DFT results

Compound, Symmetry, Method, Result
CaLa₂GeN, P4/mmm, r2SCAN, average QTAIM charge of Ca 1.32 e; average QTAIM charge of La 1.37 e; average QTAIM charge of Ge -2.17 e; average QTAIM charge of N -1.90 e
AgMnPuO₆ (silver manganese plutonium oxide), P3̄1c, HSE06, calculated bandgap energy 1.21 eV
KAcSnBr₆ (potassium actinium tin bromide), P4₂nm, r²SCAN+rVV10, average Bader volume per K atom 21.4 Å^3; average Bader volume per Ac atom 26.1 Å^3; average Bader volume per Sn atom 23.7 Å^3; average Bader volume per Br atom 44.8 Å^3
Ba2EuV2O8, R-3m, r2SCAN, Ba 5p electron count per atom (filled states) 5.9; Ba 5p-band center vs. VBM (occupied states) -13.89 eV; Eu 5d electron count per atom (filled states) 0.7; Eu 5d-band center vs. VBM (occupied states) -5.75 eV; Eu 4f electron count per atom (filled states) 6.9; Eu 4f-band center vs. VBM (occupied states) -0.09 eV
PrCuSn intermetallic, P6₃/mmc, r2SCAN, imaginary dielectric function ε2 (interband only) at 0.5 eV 9.8; imaginary dielectric function ε2 (interband only) at 0.75 eV 17; imaginary dielectric function ε2 (interband only) at 1 eV 51; imaginary dielectric function ε2 (interband only) at 1.25 eV 28; imaginary dielectric function ε2 (interband only) at 1.5 eV 26; imaginary dielectric function ε2 (interband only) at 2 eV 11
La₂Ru₂Al intermetallic, Cmce, r2SCAN, shortest Ru–Al distance 2.54 Å; shortest La–Ru distance 2.75 Å
Sc₂Ru₃Sn intermetallic, Cmmm, r2SCAN, real dielectric function ε1(633 nm) 8.8; imaginary part of the dielectric function at 633 nm 14
K₅TlCl₆ (potassium thallium chloride), C2/m, HSE06, calculated bandgap energy 5.51 eV
Y₂Co₂Ge₂C, C2/m, HSE06, maximum absolute site-projected moment within Co spheres 1.41 Bohr magnetons
TiNiPdPt, I-4m2, r2SCAN, DOS(EF) (with SOC) 0.57 per eV per atom
YPt2Sn2, P4/nmm, r2SCAN, atomic volume 21.8 Å³/atom
LaMgCd2, Fm-3m, r2SCAN, atomic volume 25.6 Å³/atom